Computed values

When a (001) film of Co (about 12 Å thick, with Cu for the outermost Co) is calculated with PW91, the magnetization M is 1.15 μ_B/atom.
When RuCoSi2 (100) (P21, #4) (9.2 Å thin film) is calculated with PBE, the magnetization M is 0.00 μ_B/atom.
We ran r²SCAN on FeMn (Pm-3m, #221) and found that its magnetization M is 3.17 μ_B/atom.
We ran vdW-DF-cx on the (100) surface of rutile CrO2 (P42/mnm) (6.7 Å film) and found that its magnetization M is 0.67 μ_B/atom.
We ran LDA on a sheet of NiGaS2Cl2 and found that its magnetization M is 0.00 μ_B/atom.
We ran PBEsol on samarium oxide chloride (P4/nmm, #129) and found that its magnetization M is 1.67 μ_B/atom.
We ran PBEsol on iron monoboride (001) (Pnma, #62) (7.9 Å thin film) and found that its magnetization M is 0.80 μ_B/atom.
When B2 NiMn (110) (Pm-3m, #221) (4.1 Å thin film) is calculated with PBEsol, the magnetization M is 2.25 μ_B/atom.
We ran PBEsol on a nanosheet of TiCrBr5Cl and found that its magnetization M is 0.50 μ_B/atom.
We ran PBE on the (111) surface of L12 Ni3Fe (Pm-3m) (8.2 Å film) and found that its magnetization M is 1.23 μ_B/atom.
When bcc elemental iron (111) (Im-3m, #229) (4.9 Å thin film) is calculated with PBE, the magnetization M is 2.69 μ_B/atom.
When CoFe (110) (Pm-3m, #221) (9.9 Å thin film) is calculated with r²SCAN, the magnetization M is 2.33 μ_B/atom.
We ran PBE on dicobalt boride (101) (I4/mcm, #140) (6.5 Å thin film) and found that its magnetization M is 0.75 μ_B/atom.
We ran PW91 on NiAg3Cu4 (Cm) and found that its magnetization M is 0.00 μ_B/atom.
We ran PBEsol on a slab model of the (100) surface of TiZr (~8 Å thick ({11-20} of the parent hexagonal lattice), outermost Ti replaced by V) and found that its magnetization M is 0.34 μ_B/atom.
When CoPtAl2 (P4/mmm, #123) is calculated with r²SCAN, the magnetization M is 0.22 μ_B/atom.
When the (010) surface of Fe3NiSi2 (Amm2) (7.8 Å film) is calculated with r²SCAN, the magnetization M is 1.17 μ_B/atom.
We ran PBEsol on MnFe2Co2 (Imm2, #44) (remark: doubtful) and found that its magnetization M is 0.55 μ_B/atom.
When a (101)-oriented surface of tetrataenite (NiFe) (12.3 Å thin film) is calculated with r2SCAN+rVV10, the magnetization M is 1.80 μ_B/atom.
When a slab model of the (001) surface of indium metal (approximately 7 Å thick, with Fe on the outermost In sites) is calculated with r²SCAN, the magnetization M is 1.38 μ_B/atom.
When a slab model of the (100) surface of vanadium(IV) oxide (thickness ≈ 11 Å) is calculated with PW91, the magnetization M is 0.33 μ_B/atom.
We ran PBEsol on ScMnNi2P2 (Pmc21) and found that its magnetization M is 0.57 μ_B/atom.
When the (11-20) surface of NiPt (P-6m2) (5.4 Å film) is calculated with AM05, the magnetization M is 0.55 μ_B/atom.
When ZrTi3VN5 (110) (I4mm, #107) (4.3 Å thin film) is calculated with r²SCAN, the magnetization M is 0.19 μ_B/atom.